Simulation summary

monoclinic hafnium oxide (space group P2_1/c, monoclinic), P-on-O substitution (P_O), charge +2, spin 1/2, on the O site with 3 Hf at a mean 2.08 Å, about C1 symmetry, nucleus: Hf with 6 O at 2.03 to 2.27 Å and 1 P at 2.82 Å, 2.82 Å from the atom with the most spin
functional: DD-PBE0 on HSE06 geometries
remark: this charge is never the stable one; the isotropic part lacks core polarization
Hf-177 isotropic HFCC: 52.9 MHz
¹⁷⁷Hf dipolar HFC A_dip (A∥ = A_iso + 2A_dip): 8.50 MHz